First-principles data

When CoCrTe6 in R-3, #148 is calculated with r²SCAN, the unsigned quadrupole coupling constant (QCC) of Cr is 1.26 MHz, the highest nuclear quadrupole resonance frequency of chromium is 0.675 MHz, the tellurium electric field gradient (V_zz) is 37.9 ×10²¹ V/m² and the quadrupole asymmetry parameter for tellurium is 0.63.
When hafnium titanate (HfTiO4) in P2_12_12, #18 is calculated with r²SCAN, the unsigned quadrupole coupling constant (QCC) of Ti is 25.1 MHz and the highest nuclear quadrupole resonance frequency of titanium is 5.39 MHz.
We ran r2SCAN+rVV10 on C2H6ClNO4S2 in P2_1/c, #14 and found that its unsigned quadrupole coupling constant (QCC) of Cl is 109 MHz and its highest nuclear quadrupole resonance frequency of chlorine is 54.4 MHz.
When Ca2LaSbO6 in P2_1/c, #14 is calculated with r²SCAN, the unsigned quadrupole coupling constant (QCC) of La is 71.1 MHz, the highest nuclear quadrupole resonance frequency of lanthanum is 14.2 MHz, the antimony electric field gradient (V_zz) is -2.75 ×10²¹ V/m², the quadrupole asymmetry parameter for antimony is 0.79, the unsigned quadrupole coupling constant (QCC) of Sb is 36.1 MHz and the highest nuclear quadrupole resonance frequency of antimony is 9.90 MHz.